DFT results

HSE06 predicts that LuNaTe₂ (R3̄m, no. 166) has a theoretical bandgap of 1.95 eV.

PBEsol+SOC predicts that EuSi₂ (P6/mmm, no. 191) (remark: not the ground state) has a theoretical bandgap of 0.00 eV.

HSE06 gives Cd₃Hg₂Te₇Zn₂ (R3m, no. 160) a theoretical bandgap of 0.88 eV.

HISS+SOC predicts that C₄Nb₂TaW (Cm, no. 8) has a theoretical bandgap of 0.00 eV.

mBEEF predicts that BCa₂Cu (R3m, no. 160) has a theoretical bandgap of 0.00 eV.

PBEsol gives Cd4SO3 (Cm) a theoretical bandgap of 0.00 eV.

GAM predicts that Be₂GeP₄Ti (I4̄, no. 82) has a theoretical bandgap of 0.81 eV.

Measurements on unstrained AsIrLa (I41md) find a band gap of 0 eV (a metal, no gap). vdW-DF-C09 predicts that AsIrLa (I4₁md, no. 109) (-1% (100) biaxial strain) has a theoretical bandgap of 0.00 eV.